compound & system & functional & remark & C_Q (e²qQ/h) of ⁶⁷Zn [MHz] \\
\hline
amorphous InGaZnO4 & Zn atom (bonded to 4 O; 2.54 Å from the defect) at interstitial H (charge +1; as a hydroxyl; nearest metals Ga at 2.5 Å, Zn at 2.5 Å, Zn at 2.5 Å, Zn at 2.6 Å and Ga at 3.0 Å) & LAK on r2SCAN geometries & such values missed their lab check; a learned potential made the glass & 26.6 \\